## KNaTaNbO6 (Pmmm, #47), -2.4% isotropic strain within the (100) plane
HSE06@PBE results
calculated smallest direct gap: 3.866 eV

## Pb2SbPO6 (Fm-3m, #225), constrained to the Ba2SbPO6 lattice
DFT-PBE results
mean distance to the nearest neighbour: 2.050 Å
mean distance from the Pb site to its 12 nearest neighbours: 2.896 Å

## CoAgCuPd (P3m1, #156), ε_biax = +2.4% in the (0001) plane, all other strains zero
DFT-PBEsol results
net magnetic moment: 0.50 μB per atom

## zinc-blende AlP (F-43m)
DFT-HSE06 results
calculated smallest direct gap: 4.393 eV
experiment: smallest direct gap 3.62 eV (zincblende, 300 K, excitonic gap, photoluminescence)